Calculated properties

crystal & space group & case & functional & remark & result \\
\hline
Al_4/β-Si3N4(10-10), NH2 density 4.5 nm⁻², NH density 4.5 nm⁻² & - & putative global minimum, unreacted with the surface & HSE06+D3(BJ)//r²SCAN+rVV10 & the same calculation in r2SCAN+rVV10 missed its lab check; may include a change of the surface itself & Eb = [n E_adatom/slab − E_cluster/slab − (n − 1) E_slab]/n 1.11 eV; cluster binding energy per atom with respect to atoms in vacuum (> 0 if bound) 2.46 eV; E_2 + E_2 − EN (adsorbed clusters, N the total number of atoms) 2.36 eV \\
amorphous oxide with a metal composition of In:Ga:Zn = 3:1:1 & - & Zn atom (neighbours O at 2.01, 2.06, 2.13 and 2.21 Å; H at 1.64 Å; nearest metal Ga at 2.86 Å; 1.64 Å from the defect) at an O vacancy with one H 2.9 Å away (charge -1; as H on metal; the missing O was bonded to 2 In, 1 Ga and 1 Zn; the metals nearest to the vacant site are Ga at 1.4 Å, In at 2.0 Å, In at 2.2 Å, Zn at 2.4 Å and Ga at 3.2 Å) & r²SCAN ΔSCF & not checked against measurements; a learned potential made the glass; the structure isn't a minimum in HSE06; it may ionize in a larger cell; metals trap two of the electrons, and in HSE06 such forms are almost never as stable as charge +1; without the cell's charged background, about 0.2 eV higher per unit of positive charge & ΔBE(Zn 2p) relative to the Zn mean in the defect-free film 0.04 eV \\
chd adsorbed on Ru(0001) precovered with 11.8 F per nm² & - & 1.02 nm² cell, chd: 1,3-cyclohexadiene & rev-vdW-DF2 & this method missed its lab check on clean surfaces; includes a transfer of charge that depends on the cell, and is probably overstated & adsorption energy E_ads (negative = bound) -1.14 eV \\
cubic BAs & F-43m & Sb on B's site, in its lowest form at each charge & DFT-r2SCAN & not checked against measurements & V_rel (q = +1, EF = VBM) 26.0 Å³; relaxation volume of the defect with charge +1, electron chemical potential at the CBM 24.9 Å³; strain derivative of the defect formation energy, dE_f/dε, for biaxial tension in the (001) plane, q = +1, EF at the VBM -351 meV/%; strain sensitivity of the charged-state formation energy at the VBM, q = +1, uniaxial tensile stress along [110], signed per unit tensile strain -173 meV/% \\
alpha-Al2O3 & R-3c & As on Al's site, net spin 1 μB at charge -1 and 0 μB at charge -2 & DD-r²SCAN & - & transition level ε(-/2-) measured from the VBM 7.46 eV; transition level ε(-/2-) measured down from the CBM 2.69 eV \\
amorphous Ga-Zn oxide (Ga:Zn = 1:2) & - & O atom (bonded to 4 Zn; 2.97 Å from the defect) at interstitial H (charge -1; as H on metal; nearest metals Zn at 1.7 Å, Zn at 1.8 Å, Zn at 1.9 Å, Zn at 2.6 Å and Zn at 3.3 Å) & LAK on r²SCAN geometries & such values missed their lab check; a learned potential made the glass; usually not the lowest form at this charge & ¹⁷O QCC (C_Q) 3.56 MHz \\
bare (10-10) surface of GaN & - & etch step NF3(g) → 3 F (each on 1 Ga) + N (on 1 N), which frees N2, with the surface's Ga-N formed, and Ga-N and Ga-N parted (NF3 breaking its N-F bond), cell area 0.99 nm² & HSE06-D3(BJ)//r²SCAN+rVV10 & - & calculated thin-slab energy gap before the reaction step, taking surface states into account 2.82 eV; vacuum-aligned HOMO level of the starting slab -6.32 eV; energy of the lowest unoccupied state of the initial slab, referenced to vacuum -3.50 eV; calculated electronic gap of the thin slab model at the TS geometry, counting surface states 1.55 eV; calculated post-reaction thin-slab bandgap (products adsorbed, surface states included) 2.58 eV \\
amorphous oxide with a metal composition of In:Ga:Zn = 3:1:2 & - & O atom (bonded to 2 In and 2 Zn; 2.61 Å from the defect) (the higher in coupling of 2 such) at interstitial H (charge -1; as H on metal; nearest metals In at 1.9 Å, In at 2.0 Å, Zn at 2.3 Å, Zn at 2.8 Å and In at 3.2 Å) & DFT-r2SCAN & such values missed their lab check; a learned potential made the glass; usually not the lowest form at this charge & ¹⁷O QCC (C_Q) 2.85 MHz; asymmetry parameter η of the electric field gradient tensor 0.44 \\
complex formation equilibrium [Ru(H2O)6]³⁺ + C6H18N4 ⇄ [Ru(C6H18N4)(H2O)2]³⁺ + 4 H2O in aqueous medium & - & ligand, in any protonation state: triethylenetetramine & ωB97M-V/C-PCM//B3LYP-D4 with no outer waters & the same calculation in ωB97M-V/SMD missed its lab check & common logarithm of the equilibrium binding constant at 25 °C 64.9 \\
one cadmium atom on free-standing graphene with a six-atom hole (one ring) whose 6 rim atoms each carry one fluorine atom & - & - & r²SCAN+rVV10 & not checked against measurements & penetration barrier through the sheet from the landing site 2.59 eV \\
gaseous NbFCl4 & - & name: tetrachlorofluoroniobium & binary-encounter-Bethe (BEB) theory on G0W0 levels//ωB97X-D3(BJ) & not checked against measurements & electron-impact TICS at 12 eV 0.0727 Å²; electron-impact TICS at 15 eV 1.88 Å²; electron-impact TICS at 20 eV 6.31 Å²; electron-impact TICS at 30 eV 12.3 Å²; electron-impact TICS at 50 eV 17.2 Å²; electron-impact TICS at 70 eV 18.3 Å² \\
cubic HfN & Fm-3m & Cl at a vacancy trap on the Hf sublattice, Cl with 6 N and 4 Hf neighbors & RPBE on rescaled r²SCAN geometries & not checked against measurements; the small cell strains the interstitial, raising its energy & interstitial Cl–vacancy binding energy without zero-point correction (positive = attractive) 3.56 eV; Eb(Cl–vacancy) for interstitial Cl (positive = bound, incl. r²SCAN ZPE) 3.58 eV \\
one adsorbed Hf atom on the bare (100) surface of MgO & - & - & transition-state theory on PBEsol with r²SCAN+rVV10's prefactor & the same calculation in r2SCAN+rVV10 missed its lab check on barriers; the program warned about an electronic state; assumes that the spin changes freely along the path & hop frequency per pathway in the easiest direction at 25 °C 0.087 s⁻¹; hop frequency per pathway in the easiest direction at 100 °C 40 s⁻¹; hop frequency per pathway in the easiest direction at 250 °C 44000 s⁻¹; hop frequency per pathway in the easiest direction at 400 °C 2.1e+06 s⁻¹ \\
alpha-quartz SiO2 & - & carbon-sodium pair (C_O–Na_i), charge 0, spin 1/2, about C1 symmetry, nucleus: Si with 3 O at 1.60 to 1.65 Å and 1 C at 1.85 Å, part of the defect, 1.85 Å from the atom with the most spin & DD-PBE0 on HSE06 geometries & the isotropic part lacks core polarization & isotropic ²⁹Si hyperfine parameter A_iso 46.0 MHz; ²⁹Si anisotropic hyperfine parameter b (with A∥ = a + 2b) -1.35 MHz \\
4H-SiC & P63mc & F on C's site next to Si on C's site, 4H polytype, charge +3, on the C site with 4 Si at 1.89 Å, atom: F with 2 Si at 1.81 to 1.99 Å, part of the defect & HSE06 ΔSCF on r²SCAN geometries & such values missed their lab check, which had only other elements & F 1s core-level binding energy shift relative to substitutional F on the C site in charge state +1 1.13 eV \\
WSSe bilayer, AbA AbA stacked, layers Se-W-S (lower) and S-W-Se (upper) counted from the bottom & - & 2 GPa out-of-plane compression, bottom-to-top site notation, anions capitalized & rev-vdW-DF2 & not checked against measurements; sensitive to the choice of valence shells & enthalpy relative to AbA BcB stacking 142.94 meV per unit cell; spacing of the atomic planes bounding the van der Waals gap 3.402 angstrom \\
reaction Si3H8* → SiH3SiH2* + SiH3* on Ni-terminated δ-Ni2Si(100) (axes b < a < c) precovered with 2.9 PF3 per nm² & - & supercell area of 1.05 nm² & rev-vdW-DF2 & this method missed its lab check on clean surfaces' barriers; the layer rearranges into a higher form than its reference, and a lower one may exist; an adsorbate has partly split; it may split as it lands; the barrier may be too low, as DFT didn't follow the whole path & activation barrier relative to the adsorbed reactant 0.34 eV \\
the reaction H2O* → OH* + H* on Al/Rh-terminated RhAl(110) precovered with 3.0 AlCl per nm² & - & 1.01 nm² cell & r²SCAN+rVV10//rev-vdW-DF2 & the same calculation in rev-vdW-DF2 missed its lab check on clean surfaces' barriers; the search may have missed a lower arrangement of the layer; any barrier to entering the layer is left out & transition-state energy referenced to the vapor-phase reactant -0.14 eV \\
anatase TiO2(101) without adsorbates & - & reaction ZrCl4 → ZrCl3* + Cl* (dissociative adsorption), cell area 1.16 nm² & r²SCAN+rVV10 & this method missed its lab check on barriers; a higher saddle may lie on the way & energy barrier relative to the adsorbed reactants 0.99 eV; saddle-point energy relative to the reactant asymptote -1.68 eV; reverse activation energy 0.21 eV \\
β-Ga2O3 & C2/m & Fe on Ga's site next to In on Ga's site, charge +1, spin 2, on the Ga site with 6 O at a mean 2.00 Å and the Ga site with 6 O at a mean 2.00 Å, about C1 symmetry, nucleus: O with 2 Ga at 1.84 Å and 1 Fe at 1.97 Å, 1.97 Å from the atom with the most spin & DFT-HSE06 & the ground state is unsure & ¹⁷O hyperfine coupling (Axx + Ayy + Azz)/3 -24.3 MHz; uniaxial hyperfine constant b of the oxygen-17 nucleus (A∥ = a + 2b) -3.07 MHz; quadrupolar coupling constant χ of oxygen-17 6.01 MHz; ηQ 0.05; local spin population from Voronoi analysis 0.141 electrons; s contribution to the site's PAW-sphere spin magnetisation 0.012 electrons \\
amorphous Ga-Zn oxide (Ga:Zn = 1:1) & - & Zn atom (bonded to 4 O; 3.02 Å from the defect) at interstitial H (charge +1; as a hydroxyl; nearest metals Zn at 2.4 Å, Zn at 2.5 Å, Zn at 2.5 Å, Ga at 3.0 Å and Zn at 3.0 Å) & DFT-r2SCAN & such values missed their lab check; a learned potential made the glass & C_Q (e²qQ/h) of ⁶⁷Zn 23.1 MHz; asymmetry parameter η of the electric field gradient tensor 0.24 \\
H3O⁺-mediated oxidation of the Si-Si linkage of cluster SiH(SiH3)2-SiH3 (silicon model) by H2O2 in H2O & - & +3 explicit H2O, [preassociated etchant] = 1 M, one-step oxidation & r²SCAN-D4/SMD//B3LYP-D4 & this method missed its lab check; another saddle is lower in this method & Gibbs energy of activation at 25 °C taken as the largest increase from the reactants or any preceding minimum 106.0 kJ/mol; log10 of the pseudo-first-order Eyring rate constant per bond in s⁻¹ at 25 °C and 1 mol/L preassociated etchant -5.8 \\
gas-phase oxidative addition Ir(EtCp) + Cl2 → Ir(EtCp)Cl2 & - & - & ωB97X-D3(BJ) & - & change in entropy from reactants to products at 298 K and 1 bar -173.3 J/(mol K); change in zero-point energy on reaction 10.9 kJ/mol \\
C on O's site with added H near the interface of amorphous SiO2 on amorphous InGaZnO4 & - & 4.0 Å into the amorphous InGaZnO4 from interface 1 & TASK & one site in one model; shallow levels aren't counted; the passivant doesn't stay bonded at the defect; includes a wider rearrangement of the stack; its depth differs with its charge & stable charge state q at EF = EV (amorphous InGaZnO4) 7 e; stable charge q with the Fermi energy at the amorphous InGaZnO4 conduction-band edge 5 e \\
gas-phase dissociative ionization e⁻ + Hf(iPr)Cl3 → Hf(iPr)Cl2 + Cl⁺ + 2 e⁻ & - & - & CCSD(T)//ωB97X-D3(BJ) & not checked against measurements & minimum energy thermochemically required for the reaction at 0 K 18.38 eV \\
an O vacancy near the interface of amorphous ZrO2 on amorphous Al2O3 & - & 1.9 Å into the amorphous Al2O3 from interface 1, at a site bonded to 3 Al & DFT-HSE06 & one site in one model; one charge is only metastable; the glass itself may hold the carrier; includes a wider rearrangement of the stack; not converged with the cell's size; a lower structure may be missing; this method missed its lab check & +2/+1 trap level above the valence band edge of amorphous ZrO2 6.02 eV; trap depth below the conduction band of amorphous ZrO2, +2/+1 transition -0.95 eV; +2/+1 trap level above the valence band edge of amorphous Al2O3 6.00 eV; trap depth below the conduction band of amorphous Al2O3, +2/+1 transition -0.56 eV \\
V_O–N complex near the o-Hf0.5Zr0.5O2(100)/a-Al2O3 interface & - & d_int = 0.7 Å (in a-Al2O3, from interface #1) & DFT-HSE06 & one site in one model; the defect moves or rebonds away from this site & net spin moment, q = +2 1 Bohr magnetons; distance from the N atom to its nearest bonded neighbor, O, in the +2 charge state 1.345 angstrom; Q(N) from IAO analysis, charge state +2 -0.36 e; Hirshfeld spin on the main spin-bearing atom, N, q = +2 0.53 Bohr magnetons \\
W2C & P-31m & N migration by the interstitial mechanism, at rest N takes a site of C and pushes that atom out, in the fastest direction, within the (001) plane, under 1 bar of N2, as if the solution stayed dilute and no compound formed & r²SCAN + harmonic transition-state theory & not checked against measurements; the lowest interstitial has a host atom off its site, which may take a high barrier to reach; in the undisturbed crystal it would dissolve less, bind to vacancies more strongly and perhaps move faster; one saddle of the network is mostly a move of host atoms, with an assumed prefactor; reaching this path from the most stable site may cost more & log₁₀ of the permeability Φ (atoms m⁻¹ s⁻¹) at 100 °C -8.9; log₁₀ of the permeability Φ (atoms m⁻¹ s⁻¹) at 400 °C 2.7; log₁₀ of the permeability Φ (atoms m⁻¹ s⁻¹) at 800 °C 8.2 \\
individual Zr adatom at the Rh(111) B-step with triangular microfacets & - & - & transition-state theory on r²SCAN+rVV10 with PBEsol's prefactor & this method missed its lab check on barriers; the slab's magnetism may be an artefact; the prefactor is assumed, and may be tenfold off & step-edge exchange rate per path for adatom descent at 25 °C 9.6e+07 s⁻¹; step-edge exchange rate per path for adatom descent at 100 °C 7.2e+08 s⁻¹; step-edge exchange rate per path for adatom descent at 250 °C 7.2e+09 s⁻¹; step-edge exchange rate per path for adatom descent at 400 °C 2.6e+10 s⁻¹ \\
ferroelectric o-phase (Pca21) ZrO2 (001) layer between two grounded Ti-terminated TiN (111) contacts & - & 8 cation planes thick, rock-salt TiN strained to fit the film, abrupt single-domain model, polarization counted from cubic fluorite, with 1 O added for each outermost cation at its top interface, polarized toward the top interface, at the interface that the polarization points away from & r²SCAN+rVV10 & not checked against measurements & N_contacts/A for O(film)–Ti(electrode) 22.5 per nm²; shortest O(film)–Ti(electrode) distance 2.08 angstrom; average O–Ti contact length (O in the film, Ti in the electrode) 2.15 angstrom; N_contacts/A for Zr(film)–Ti(electrode) 26.3 per nm²; shortest Zr(film)–Ti(electrode) distance 2.95 angstrom; average Zr–Ti contact length (Zr in the film, Ti in the electrode) 3.48 angstrom \\
diamond cubic Si & - & germanium-selenium pair (Ge_Si–Se_Si), charge +1, spin 1/2, about C3v symmetry, nucleus: Ge with 3 Si at 2.37 to 2.38 Å and 1 Se at 2.66 Å, part of the defect and with the most spin & r²SCAN on HSE06 geometries & probably depends on the cell's size; the isotropic part lacks core polarization & a_iso(⁷³Ge) -9.00 MHz; ⁷³Ge anisotropic hf coupling A_aniso (A∥ = A_iso + 2A_aniso) -7.17 MHz \\
oxygen interstitial (O_i) in amorphous In-Ga oxide with In:Ga = 1:2 & - & mean over 5 sites with 1 In + 2 Ga around the defect's anion, Fermi level at the conduction band minimum, against ½O2 & DFT-HSE06 & a learned potential made the glass; not checked against measurements, and a related check on crystals missed & formation energy at charge -2 -1.50 eV \\